DFT results

Q: What does optB86b-vdW+SOC give for V3S5Se in P3m1?
A: The density of states within about 0.2 eV of the Fermi level is 0.551 states/eV per atom, the largest spin moment on one atom is 0.744 μB and the largest orbital moment on one atom, in size is 0.011 μB.

Task: estimate the PBEsol result for Cu4Pd in Immm, No. 71.
Answer: density of states within about 0.2 eV of the Fermi level 0.324 states/eV per atom, shear modulus (Hill average) 53.87 GPa, Young's modulus (Hill average) 146.6 GPa, Poisson's ratio (Hill average) 0.361, longitudinal speed of sound in a polycrystal 4.982 km/s and transverse speed of sound in a polycrystal 2.327 km/s

Task: estimate the PBEsol+D3(BJ) result for Hg2SSe2Zn in P3m1, No. 156 (under 3 GPa pressure).
Answer: density of states within about 0.2 eV of the Fermi level 0.421 states/eV per atom

Task: estimate the r2SCAN-L result for HfPt3Zn2 in P4/mmm, No. 123 (remark: doubtful: it relaxed to a cell whose proportions differ from the given one's by over 8%).
Answer: density of states within about 0.2 eV of the Fermi level 0.494 states/eV per atom

Task: estimate the r²SCAN result for B4Cr2Zr in Immm, No. 71 (using the TaCr2B4 cell parameters) (remark: doubtful: the average over energy may be far from the value at the Fermi level itself, and can even change the other way).
Answer: density of states within about 0.2 eV of the Fermi level 0.548 states/eV per atom

Q: What does r²SCAN give for IrMnRhV in Pmmm, No. 47 (biaxially strained by +4.5% in the (001) plane, cell otherwise fixed) (remark: doubtful)?
A: The density of states within about 0.2 eV of the Fermi level is 1.058 states/eV per atom, the mean Fermi velocity is 3.210 10⁵ m/s, the spin polarisation near the Fermi level is -13.93 %, the largest spin moment on one atom is 3.774 μB, the orbital moment of the most magnetic element is 0.020 μB and the energy relative to the unstrained cell is 71.06 meV/atom.

Task: estimate the PBEsol result for Cr2NiPt5 in I4/mmm, No. 139.
Answer: density of states within about 0.2 eV of the Fermi level 1.238 states/eV per atom, spin polarisation near the Fermi level 57.65 %, shear modulus (Hill average) 122.0 GPa, Young's modulus (Hill average) 315.4 GPa, elastic constant C11 440.8 GPa and elastic constant C12 129.6 GPa

Task: estimate the rSCAN result for face-centered cubic Au ((111) biaxial strain, ε = -0.75%).
Answer: density of states within about 0.2 eV of the Fermi level 0.270 states/eV per atom, mean Fermi velocity 14.30 10⁵ m/s and mean in-plane stress, positive in tension -0.826 GPa

Task: estimate the PBEsol result for TiPt2Al5 in P2/m.
Answer: density of states within about 0.2 eV of the Fermi level 0.558 states/eV per atom, shear modulus (Hill average) 52.81 GPa, Young's modulus (Hill average) 141.4 GPa, Poisson's ratio (Hill average) 0.339, longitudinal speed of sound in a polycrystal 5.229 km/s and transverse speed of sound in a polycrystal 2.580 km/s

Task: estimate the MS-PBEl result for Hf4N in Cmce, No. 64.
Answer: density of states within about 0.2 eV of the Fermi level 0.560 states/eV per atom

Task: estimate the PBEsol+SOC result for Au6MgTa in P4/mmm, No. 123.
Answer: density of states within about 0.2 eV of the Fermi level 0.632 states/eV per atom

Q: What does TM give for bcc V (biaxially strained by +2% in the (111) plane, cell otherwise fixed)?
A: The density of states within about 0.2 eV of the Fermi level is 1.855 states/eV per atom, the mean Fermi velocity is 3.745 10⁵ m/s, the energy relative to the unstrained cell is 12.57 meV/atom and the mean in-plane stress, positive in tension is 7.757 GPa.

Q: What does AM05 give for Ag2BiIn5Ni2 in P3m1, No. 156 ((0001) biaxial strain, ε = -3%) (remark: doubtful)?
A: The density of states within about 0.2 eV of the Fermi level is 0.467 states/eV per atom.

Task: estimate the r²SCAN result for Au4Ni3 in I4/mmm, No. 139 (-1.2% axial strain in the [100] direction).
Answer: density of states within about 0.2 eV of the Fermi level 0.740 states/eV per atom, spin polarisation near the Fermi level -47.97 % and largest spin moment on one atom 0.684 μB

Q: What does PBEsol give for GdO4W in Cmmm, No. 65?
A: The density of states within about 0.2 eV of the Fermi level is 0.433 states/eV per atom, the spin polarisation near the Fermi level is -5.12 % and the largest spin moment on one atom is 6.755 μB.

Q: What does r2SCAN+rVV10 give for MoTaV4 in Cmmm, No. 65?
A: The density of states within about 0.2 eV of the Fermi level is 1.190 states/eV per atom.